DFT results

## interstitial O near the interface of amorphous HfO2 on amorphous SiO2, 1.0 Å into the amorphous HfO2 from interface 2, bonded to 2 Hf + 1 O at charge +2, bonded to 2 Hf + 1 Si at charge -2
TASK results
remark: one site in one model; the defect moves or rebonds away from this site; the same calculation in HSE06 missed its lab check
effective correlation energy U (charge +1): -1.02 eV
effective correlation energy U (charge 0): 2.02 eV

## stibnite Sb2S3 (Pnma), C on Sb's site, on the 4c site with 5 S neighbours at a mean 2.70 Å
HSE results
remark: a charge may not be stable; not checked against measurements
zero phonon line (hole capture at charge -1): 1.57 eV
relaxation energy (hole capture at charge -1): 0.34 eV
mean phonon energy (hole capture at charge -1): 35 meV
lower bound on the Huang Rhys factor (hole capture at charge -1): 9.7
classical barrier to nonradiative capture (hole capture at charge -1): 1.13 eV
emission peak if radiative (hole capture at charge -1): 1.23 eV

## monoclinic Ga2O3, lithium–vacancy defect pair (LiGa–VO), charge -1, spin 1/2, on the O site with 3 Ga at a mean 1.91 Å and the Ga site with 6 O at a mean 2.00 Å, about C1 symmetry, nucleus: Li with 5 O at 1.93 to 2.25 Å, part of the defect, 3.45 Å from the atom with the most spin
r²SCAN on HSE06 geometries results
remark: this charge is never the stable one
isotropic ⁷Li hyperfine coupling a: 0.03 MHz
axial ⁷Li hyperfine coupling b (A∥ = a + 2b): 1.02 MHz
quadrupole coupling eQVzz/h of ⁷Li: -0.17 MHz
net spin on the atom (in its Voronoi cell): 0.030 electrons

## Ti substituting for Ru in amorphous Ru50Ti50, mean over sites
r²SCAN results
remark: this method missed its lab check; a learned potential made the glass; only 2 sites gave a value; sites were chosen for an easy hop of the host's atom
activation energy of the vacancy hop relative to Ru's own (barrier difference less binding): 0.26 eV

## amorphous SiO2 with 1.4 free OH per nm², etch step (*O)3Si(OH) + H2O(g) + H2O(g) → (*O)2Si(OH)2 + *OH + H2O(g) (H2O breaking the Si-O back bond, with a second H2O as the proton's relay), at the Si that starts bonded to O at 1.62, O at 1.64, O at 1.64 and O at 1.66 Å, whose 1.66 Å bond breaks, 1.45 nm² cell
r²SCAN+rVV10 results
remark: one patch of a glass that a learned potential made; one site of one small amorphous model; the surface is metastable, as it has a lower form
zero-point correction to the activation barrier (from the adsorbed state): -0.02 eV
zero-point correction to the transition-state energy (relative to the separated reactants): 0.21 eV
zero-point correction to the co-adsorption energy of both molecules before reaction: 0.23 eV
zero-point correction to the reaction energy (from the separated reactants to the separated products): 0.12 eV

## the reaction Al(CH3CH(CH2)CH3)2(hfac)* → Al(CH3CH(CH2)CH3)2* + hfac* on Al/Cu-terminated θ-CuAl2(101), hfac: hexafluoroacetylacetonate
harmonic transition-state theory on rev-vdW-DF2 results
remark: this method missed its lab check on barriers; the surface itself rearranges; DFT didn't follow the whole path
log10 of the forward rate constant in s⁻¹ (200 °C): 3.3
log10 of the forward rate constant in s⁻¹ (300 °C): 5.3
log10 of the forward rate constant in s⁻¹ (400 °C): 6.7
log10 of the backward rate constant in s⁻¹ (300 °C, per site at unit coverages): 7.5
log10 of the reaction probability per collision from the gas (300 °C): 0.0

## cubic GaAs, gallium–sulfur defect pair (GaAs–SAs), charge +1, spin 1, about Cs symmetry, nucleus: Ga with 3 As at 2.44 to 2.47 Å and 1 Ga at 2.52 Å, 2.52 Å from the atom with the most spin
r²SCAN on HSE06 geometries results
remark: the ground state is unsure; the isotropic part lacks core polarization; in a test radical the isotropic part was over 25% off the all-electron value
isotropic ⁶⁹Ga hyperfine coupling a: 108 MHz
axial ⁶⁹Ga hyperfine coupling b (A∥ = a + 2b): 23.3 MHz

## free-standing (-111) slab of monoclinic (P21/c) ZrO2 with 6 cation layers, with 2 H2O taken up on each face, doped with 2 N for O and 1 O vacancy per 44 Å² cell, dopants in the second cation layer
r²SCAN on r²SCAN+rVV10 geometries results
remark: the same calculation in r2SCAN+rVV10 missed its lab check
segregation energy from the film's middle (negative if favorable): -0.026 eV per N